1. CH3CHCHC(CH3)O(a) → CH3CCHC(CH3)O(a) + H(a) on the Si-terminated (111) face of CoSi2: optB88-vdW//rev-vdW-DF2 (remark: not checked against measurements) reaction energy (each species adsorbed separately) 0.22 eV
2. conversion of surface-bound MoO2Br2 and SiH3 into surface-bound MoO2Br and SiH3Br on Mo(110): optB88-vdW//rev-vdW-DF2 (remark: this method puts whole depositions too far uphill) reaction energy (each species adsorbed separately) 0.98 eV
3. amorphous HfO2, reaction Hf-O + HBr → Hf-Br + H-O of one molecule with one Hf-O bond, at one 2.08 Å bond picked for a low product, with the attacked Hf bonded to 6 O, and the leaving O to 3 Hf at angles of 111° and 139° to the bond: PBE0-D3(BJ) on r²SCAN+rVV10 geometries (remark: the same calculation in r2SCAN+rVV10 missed its lab check on reaction energies; a learned potential made the glass; other bonds change too; the search is unsure in glasses with a metal; the molecule falls apart with no barrier) reaction energy (from the free gas and the empty glass, negative if favourable) -0.51 eV
4. a-Ta2O5 (4.7 OH/nm²), reaction [C4H9O3P]H* + MoCl5 → [C4H9O3P]MoCl4* + HCl at a full inhibitor layer of butylphosphonic acid (bound by BuPO3H2 + OH* → PC4H10O3* + H2O; 4.7 per nm²), simulation cell cross-section 1.27 nm²: HSE06-D3(BJ)//r²SCAN+rVV10 (remark: not checked against measurements; one patch of a glass that a learned potential made; the slab has a lower form) reaction energy (from the separated reactants to the separated products) 1.36 eV
5. *CCHCHCCCH2CC → *CCHCHCCCHCC + *H over Ir(211): r²SCAN+rVV10//rev-vdW-DF2 (remark: not checked against measurements) reaction energy (each species adsorbed separately) -0.09 eV
6. the reaction Ti(N(CH3)2)2Cl2* + AlCl2* → Ti(N(CH3)2)2Cl* + AlCl3* on Al-terminated Al3Ti(110): rev-vdW-DF2 (remark: this method puts whole depositions too far uphill) reaction energy (each species adsorbed separately) -0.05 eV
7. CH3C(O)C(CH)CH2* + O* → CH2C(CH)C(CH2)O* + OH* step on the (10-11) surface of Ru: rev-vdW-DF2 (remark: not checked against measurements) reaction energy (each species adsorbed separately) 0.36 eV
8. amorphous Si3N4 with 4.3 NH2 and 4.3 NH per 100 Å² of surface, reaction N-H* + Ru(tmm)(CO)3 → N-Ru(CO)3(tmm·H)* (Ru(tmm)(CO)3 = tricarbonyl(trimethylenemethane)ruthenium) at a full inhibitor layer of butanoic acid (bound by nPrCOOH + NH2* → C4H7O2* + NH3; 4.3 per nm²), simulation cell cross-section 1.16 nm²: rev-vdW-DF2//r²SCAN+rVV10 (remark: not checked against measurements; its edge-sharing tetrahedra may be unusually reactive; one patch of a glass that a learned potential made; the slab has a lower form) reaction energy (from the separated reactants to the adsorbed products) 1.95 eV
9. decomposition of an adsorbed EtCp ligand to adsorbed cyclo[C(CHCH3)CHCHCHCH] and adsorbed H on Ni(111): optB88-vdW//rev-vdW-DF2 (remark: not checked against measurements) reaction energy (each species adsorbed separately) -0.25 eV
10. the reaction CNH* → NH* + C* on Si-terminated IrSi(011) (axes b < a < c): optB88-vdW//rev-vdW-DF2 (remark: not checked against measurements) reaction energy (each species adsorbed separately) 1.86 eV
11. elementary step SiHBr* → SiBr* + H* over the silicon-terminated (021) facet of C49-phase TiSi2 (axis convention a < c < b): r²SCAN+rVV10//rev-vdW-DF2 (remark: not checked against measurements) reaction energy (each species adsorbed separately) -0.50 eV
12. reaction AlCpI2* → AlCpI* + I* on Al/Rh-terminated RhAl(110): RPBE//rev-vdW-DF2 (remark: this method puts whole depositions too far uphill) reaction energy (each species adsorbed separately) -0.78 eV
13. RhO(chd)* dissociation to RhO* + chd* on the (211) surface of rhodium, chd: 1,3-cyclohexadiene: r²SCAN+rVV10//rev-vdW-DF2 (remark: this method puts whole depositions too far uphill; the slab's lower magnetic state isn't used) reaction energy (each species adsorbed separately) -0.64 eV
14. methylated a-SiO2 representing SiOCH, with surface densities of 2.8 nm⁻² for Si-CH3 and 1.4 nm⁻² for OH, reaction O-[C3H9Si]* + RuCp2 → O-Ru(C5H5)* + [C3H9Si]C5H5 (RuCp2 = bis(cyclopentadienyl)ruthenium) at a full inhibitor layer of (dimethylamino)trimethylsilane (bound by SiMe3(NMe2) + H* → SiC3H9* + C2H7N; 0.7 per nm²), simulation cell cross-section 1.45 nm²: rev-vdW-DF2//r²SCAN+rVV10 (remark: not checked against measurements; one patch of a glass that a learned potential made; the slab may have a lower form) reaction energy (from the separated reactants to the adsorbed products) 2.48 eV, reaction energy (from the separated reactants to the separated products) 3.30 eV
15. the reaction MoO(NH2)(OH)* → MoO2(NH2)* + H* on Mo/N-terminated β-Mo2N(001): optB88-vdW//rev-vdW-DF2 (remark: this method puts whole depositions too far uphill) reaction energy (each species adsorbed separately) -0.61 eV
16. CH3OH* + Cl* → CH3O* + HCl* step on the (110) surface of W: rev-vdW-DF2 (remark: not checked against measurements) reaction energy (each species adsorbed separately) 0.89 eV
17. hydroxylated α-Al2O3(0001), with 15.3 bridging OH per nm², reaction O-H* + O-Zr(NMe2)3* → (O)2Zr(NMe2)2* + HNMe2 (later ligand exchange; following O-H* + Zr(NMe2)4 → O-Zr(NMe2)3* + HNMe2; the grafted Zr is bonded to one O and two OH of the surface), 1.37 nm² cell: rev-vdW-DF2//r²SCAN+rVV10 (remark: not checked against measurements) reaction energy (to the separated products) 0.63 eV, reaction energy (to the separated products, at the best site found) 0.16 eV, reaction energy (to the adsorbed products, before desorption) -0.17 eV, desorption energy of the gaseous product 0.80 eV
18. CH3N(CH3)CHCHN(CH3)CH3* + O* → CH3N(CH3)CHCN(CH3)CH3* + OH* step on the (0001) surface of Co: r²SCAN+rVV10//rev-vdW-DF2 (remark: not checked against measurements) reaction energy (each species adsorbed separately) -0.20 eV
19. the reaction AlBrI3* → AlBrI2* + I* on Al-terminated Al3Ta(110): optB88-vdW//rev-vdW-DF2 (remark: this method puts whole depositions too far uphill; a bond is so stretched that an adsorbate may be little more than its pieces) reaction energy (each species adsorbed separately) -0.70 eV
20. hydrogen-free silicon oxycarbide glass with 9 atomic percent carbon (simulated as Si42C10O64), reaction Si-O + HCl → Si-Cl + H-O of one molecule with one Si-O bond, attack at the Si of one SiO3C1 unit, 1.7 Å bond picked for low saddle-point energy, leaving O shared by 2 Si with a bridging angle of 125°: PBE0-D3(BJ) on r²SCAN+rVV10 geometries (remark: the same calculation in r2SCAN+rVV10 missed its lab check on reaction energies; the glass is a bond-switching model) reaction energy (from the free gas and the empty glass, negative if favourable) -1.14 eV
21. CHOH(a) → HCO(a) + H(a) on the Al-terminated (100) face of RuAl: rev-vdW-DF2 (remark: not checked against measurements) reaction energy (each species adsorbed separately) -0.81 eV
22. reaction ring-C6* → chain-C6* on Si-terminated tetragonal WSi2(112), chain-C6: a chain of bare carbon atoms, ring-C6: a ring of bare carbon atoms: optB88-vdW//rev-vdW-DF2 (remark: not checked against measurements; the surface itself rearranges; a pose that displaces a surface atom is lower) reaction energy (each species adsorbed separately) -1.79 eV
23. COOH(a) → CO2(a) + H(a) on CoAl(110)-Al/Co: RPBE//rev-vdW-DF2 (remark: not checked against measurements) reaction energy (each species adsorbed separately) -0.37 eV
24. otherwise clean, 2×1-reconstructed (001) face of silicon with rebonded steps of type SB, reaction CH3* + H* → CH4(g) (recombinative desorption) at the two atoms of the upper terrace's last dimer (Ge-CH3 and Ge-H), periodic surface cell, 4.73 nm²: HSE06-D3(BJ)//r²SCAN+rVV10 (remark: not checked against measurements; a structure isn't fully relaxed; other bonds change too; the steps were kept buckled, though a level form with spins is lower in some methods; the surface rearranged as it relaxed) reaction energy (to the separated products) 0.90 eV, reaction energy (to the adsorbed products, before desorption) 0.70 eV, desorption energy of the gaseous product 0.20 eV